Calculated properties

We ran RPBE//rev-vdW-DF2 on the reaction Al(C2H5)(EtCp)* → Al(EtCp)* + C2H5* on Al/Ni-terminated NiAl(110) (remark: this method puts whole depositions too far uphill) and found that its energy change of the surface reaction, each species adsorbed on its own is -0.38 eV.
When the decomposition of MoOCl3* into MoOCl2* and Cl* over the Mo/Si-terminated (110) facet of MoSi2 in its tetragonal phase is calculated with RPBE//rev-vdW-DF2 (remark: this method puts whole depositions too far uphill), the energy change of the surface reaction, each species adsorbed on its own is 0.16 eV.
When the reaction F* + SiMe3(NMe2) → NMe2* + SiMe3F (SiMe3(NMe2) = (dimethylamino)trimethylsilane) on amorphous HfO2 bearing 6.7 fluorine atoms per square nanometer (slab cell with a surface area of 1.19 nm²) is calculated with rev-vdW-DF2//r2SCAN+rVV10 (remark: not checked against measurements; one patch of a glass that a learned potential made; the slab has a lower form), the energy change of reaction from isolated reactants to adsorbed products is -0.29 eV, the net reaction energy with reactants and products at infinite separation is 0.02 eV and the desorption energy of the gaseous by-product is 0.31 eV.
We ran r2SCAN+rVV10//rev-vdW-DF2 on the reaction SiCH3* + H* → CH4* + Si* on Mo(110) (remark: not checked against measurements) and found that its energy change of the surface reaction, each species adsorbed on its own is 0.92 eV.
When HCN* dissociation to CN* + H* at the (110) surface of tungsten is calculated with RPBE//rev-vdW-DF2 (remark: not checked against measurements), the energy change of the surface reaction, each species adsorbed on its own is -0.04 eV.
When the etch step *CuF + *F → CuF2(g) (the Cu is an adatom, and takes F from the terrace) on Cu(100) with 8.9×10¹⁴ cm⁻² F adsorbed on the terrace (A = 1.01 nm² per surface cell) is calculated with r2SCAN+rVV10 (remark: not checked against measurements), the E_rxn to the adsorbed product state is -0.59 eV.
We ran RPBE//rev-vdW-DF2 on the reaction CH2CH* → CH2C* + H* on Rh(211) (remark: not checked against measurements) and found that its energy change of the surface reaction, each species adsorbed on its own is -0.10 eV.
We ran RPBE//rev-vdW-DF2 on CH3CH2CH2CH* dissociation to CH3CH2CH2C* + H* at the (0001) surface of ruthenium (remark: not checked against measurements) and found that its energy change of the surface reaction, each species adsorbed on its own is -0.62 eV.